* FeNiO2 (R-3m): PBE volume 9.5 Å³ per atom
* FeCoCu (No. 156), same cell size and shape as FeCoPt: PBEsol (remark: doubtful) density of states within about 0.2 eV of the Fermi level 1.202 states/eV per atom, spin polarisation near the Fermi level -69.93 %, largest spin moment on one atom 2.585 μB